We ran GGA-PBEsol on ordered In0.75Al0.25Sb0.75As0.25 (space group R3m, rhombohedral) (remark: doubtful: the gap is so narrow that the bands may be crossed or inverted) and found that its calculated energy gap is 0.03 eV. When ordered W0.5Mo0.5GeSi (space group C2/m, monoclinic) is calculated with GGA-PBE, the calculated energy gap is 0.00 eV.